* LaPdSi3 [I4mm]: DFT (r2SCAN) ΔH_f -0.73 eV per atom
* rhombohedral Al4Bi2InSb3 [R3m], wavelength: 940, thickness: 800, diameter: 10, bias: 2.8, gap: HSE06, bands: hse06: HSE06, with r2SCAN's spin-orbit correction calculated band gap energy E_g of the photodiode material 0.68 eV